Y,Nb-codoped polar orthorhombic HfO2 (Pca2₁) with 12.5% Y and 12.5% Nb on the cation sites, stress-free, one quasi-random Hf24Y4Nb4O64 cell, lowest unconstrained path found for polarization reversal in 32 formula units | HSE06 on r²SCAN+rVV10 geometries | calculated band gap (at the transition state): 4.68 eV
polar orthorhombic HfO2 (space group 29) with a cation-site Ce fraction of 9.38%, stress-free, one quasi-random Hf29Ce3O64 cell, uniform polarization reversal with the polar and spacer layers swapping roles | HSE06 on r²SCAN+rVV10 geometries (remark: another path to the same state is lower) | calculated band gap (at the transition state): 4.08 eV